DFT results

At the DFT-PBEsol level, interstitial C at the asymmetric 61.9° grain boundary (1 -5 5)/(-7 -1 1) (Σ17) in fluorite CoSi2 (site ranked 56 of 107 from the most stable by a learned potential, 0.99 solute atoms per nm²) (remark: not checked against measurements; may depend on the cell's size) shows a segregation energy with the solute's ground-state site in bulk CoSi₂ taken as zero (negative when bound) of 0.89 eV.